Computed values

A Cl atom (bonded to 3 Mo of the surface) of adsorbed atomic Cl on half-monolayer (2×1) phase of O in triply coordinated sites on Mo(110) (adsorption density 0.89 nm⁻²) was studied in PBEsol ΔSCF on r²SCAN+rVV10 geometries, where its binding energy of the Cl 2p3/2 photoemission line (zero at the Fermi level, calibrated using one measured line) equals 199.00 eV.
solid In(dmap)2Cl (hypothetical molecular crystal isostructural with its gallium counterpart, space group P1̄, 2 formula units per primitive cell) was studied in r²SCAN+rVV10//rev-vdW-DF2 (remark: the same calculation in rev-vdW-DF2 missed its lab check on differences between like compounds), where its electronic energy change on sublimation (no vibrational terms) equals 118.9 kJ mol⁻¹ and its ΔH_sub(298 K) estimated as ΔE_static − 2RT equals 113.9 kJ mol⁻¹.
An In atom (neighbours O at 2.04, 2.16 and 2.16 Å; nearest metal Zn at 2.96 Å; 1.96 Å from the defect) with the most spin in its sphere at an O vacancy (charge +1; the missing O was bonded to 2 In and 1 Zn; nearest metals In at 2.0 Å, In at 2.5 Å, Zn at 2.7 Å, Ga at 3.3 Å and In at 3.6 Å) in a-InGaZnO₄ at a low density of 4.75 g/cm³ was studied in r2SCAN (remark: not checked against measurements; a learned potential made the glass; this method's Ga and In couplings were 30 to 70% too small in two measured radicals; the isotropic part lacks core polarization; this form is never the stable one in HSE06), where its isotropic part of the ¹¹⁵In hyperfine tensor equals 4575 MHz, its smallest-magnitude principal value of the ¹¹⁵In hyperfine tensor equals 4478 MHz, its ¹¹⁵In hyperfine coupling tensor principal component (intermediate in magnitude) equals 4484 MHz and its largest-magnitude eigenvalue of the In-115 hyperfine matrix equals 4762 MHz.
Within optB88-vdW//rev-vdW-DF2, the CH₃NC(CH₃)(O)NCH₃ adsorbate on Cu(111) (remark: the same calculation in rev-vdW-DF2 missed its lab check) is found to have a formation energy w.r.t. CH₄(g) + NH₃(g) + H₂O(g) + H₂(g) of 5.43 eV.
Within r2SCAN, Ag substituting for Al at the (101)[010] symmetric tilt grain boundary in θ-CuAl2 (4.34 solute atoms per nm²) (remark: a lower structure of the clean boundary exists) is found to have a shortest silver-copper distance of 2.57 Å, a shortest silver-aluminum distance of 2.82 Å, a Bader charge qB of the Ag impurity of -0.49 e and an extra boundary-normal displacement of the grains compared with the clean boundary (positive = expansion) of 0.10 Å.
the gas-phase ion-pair formation e⁻ + MoCp(NO) → MoCp⁺ + NO⁻ + e⁻ was studied in B2GP-PLYP-D3(BJ)//ωB97X-D3(BJ) (remark: not checked against measurements; a ground state's spin is unsure), where its 0 K thermochemical limit for the reaction equals 8.82 eV.
Within r²SCAN-D4//ωB97X-D3(BJ), gaseous C2H5 (name: ethyl radical) (remark: not checked against measurements; more diffuse functions might bind the anion more; the ion is at best metastable) is found to have an anion vertical electron detachment energy (VEDE) of -0.03 eV.
Within CCSD(T)//ωB97X-D3(BJ), the gas-phase dissociative electron attachment e⁻ + CF3CH2I → CH2ICF2 + F⁻ (parent molecule: 1,1,1-trifluoro-2-iodoethane) (remark: not checked against measurements) is found to have a 0 K thermochemical limit for the reaction of 1.88 eV.
The reaction Mo(PhEt)2 → C16H19Mo* + H* (by C-H scission; Mo(PhEt)2 = bis(ethylbenzene)molybdenum) at a full inhibitor layer of (dimethylamino)trimethylsilane (bound by SiMe3(NMe2) → SiC5H14N* + ½ H2; 2.0 per nm²) on bare W(110) (1.48 nm² cell) was studied in rev-vdW-DF2//r²SCAN+rVV10 (remark: not checked against measurements; a structure isn't fully relaxed; other bonds change too; the inhibitors move aside, over an unknown barrier), where its energy change of reaction from isolated reactants to adsorbed products equals 0.57 eV.
ytterbium-doped tetragonal Hf₀.₅Zr₀.₅O₂ (space group P42/nmc) with Yb on 18.8% of its cation sites and compensating vacancies on 4.69% of its O sites (relaxed lattice parameters and positions (zero stress), one Hf₁₃Zr₁₃Yb₆O₆₁ SQS, no configurational averaging) was studied in r²SCAN+rVV10 (remark: nearer to cubic than to tetragonal), where its average Bader charge of Yb equals 2.23 e, its average Bader charge of Hf equals 2.73 e, its average Bader charge of Zr equals 2.69 e and its average Bader charge of O equals -1.37 e.
Within RPBE//rev-vdW-DF2, atomic Al adsorbed on Al/Sc-terminated Al3Sc(111) precovered with 13.8 Al per nm² (simulation cell of 1.16 nm² in the surface plane) (remark: the same calculation in rev-vdW-DF2 missed its lab check on clean surfaces) is found to have a formation energy relative to the Al bulk phase of 0.41 eV and a change in adsorption energy relative to the clean surface (positive = weaker binding) of 0.32 eV.
Interstitial O (Oᵢ) in elemental silicon (charge 0, atom: Si with 1 O at 1.61 Å and 3 Si at 2.33 Å, 1.6 Å from the defect) was studied in r²SCAN ΔSCF (remark: such values missed their lab check; one k-point can split like atoms by about 0.3 eV; the frozen core may make Si's shifts 10 to 20% too large; r2SCAN's shift here is over 25% off that measured for like bonds), where its ΔEB(Si 2p) relative to the perfect crystal equals 0.58 eV, its initial-state contribution to the Si 2p core-level shift relative to the perfect crystal equals 0.25 eV and its ΔEB(Si 2p) due to final-state effects (vs. the pristine host) equals 0.33 eV.